Calculated properties

Formula, Symmetry, System, Functional, Remark, Result
Mo3 Ti1, "R-3m, No. 166", ε_biax = -1.5% in the (11-20) plane, r²SCAN, -, average volume per atom 15.4 Å³ per atom
Cu2 In1 Y2, "P4/mbm, No. 127", "uniaxial [110] strain of +2.4%, laterally clamped", GGA-PBEsol, -, theoretical bandgap energy 0.00 eV
Hg4Zn4SeSTe6, P1, -, PET-OMat-S (machine-learned potential), -, heat of formation -0.32 eV/atom
Mg3 P2, "C2/m, No. 12", -, HSE06, -, min. Mg–1NN distance 2.455 angstrom; distance from Mg to its farthest first-shell neighbor 3.061 angstrom
As1 Cu5 Mn1, "P4/mmm, No. 123", under 20 GPa pressure, GGA-PBEsol, -, total magnetic moment per atom 0.53 Bohr magnetons per atom
In1 S2 Sc1, "P2, No. 3", -, PET-MAD-S 1.6 (machine-learned potential), -, heat of formation -1.26 eV/atom
Co1 Cu1, "Pm-3m, No. 221", -, LDA, -, total magnetic moment per atom 0.75 Bohr magnetons per atom
NaLiZnS2, I-4m2, -, LDA, doubtful: it includes the strain energy of another functional's geometry, heat of formation -1.11 eV/atom
Mo1 S6 Sr3, "P21/c, No. 14", -, r²SCAN, -, crystal density 3.640 g/cm³; average nearest-neighbor distance ⟨d_NN⟩ 2.562 angstrom; lattice parameter a 6.809 angstrom; b 7.382 angstrom; c lattice constant 11.89 angstrom; conventional-cell β 122.7 °
FePd3Ag, Cmcm, -, r²SCAN, -, crystal density 10.76 g/cm³; average nearest-neighbor distance ⟨d_NN⟩ 2.704 angstrom; lattice parameter a 4.008 angstrom; b 18.68 angstrom; c lattice constant 3.985 angstrom; average distance from the Ag site to its 12 nearest neighbors 2.754 angstrom
Au2 Ga2 Mg2 Ti1, "R-3m, No. 166", -, LAK, -, theoretical bandgap energy 0.00 eV
Ni5 Sc1, "P6/mmm, No. 191", -, vdW-DF-C09, doubtful: it includes the strain energy of another functional's geometry, heat of formation -0.27 eV/atom
Cd1 Hg1 S4 Zn2, "P1, No. 1", -, HSE06, -, average volume per atom 22.7 Å³ per atom
C2 Hf3 Mo2 N3, "R3m, No. 160", under 7.5 GPa pressure, r²SCAN-L, -, DOS within ~0.2 eV of E_F 0.373 states/eV per atom
GeP2, Pa-3, -, GGA-PBEsol, -, bulk modulus K 88 GPa
CsKMgPb, Amm2, -, HSE06, doubtful: it includes the strain energy of another functional's geometry, heat of formation -0.16 eV/atom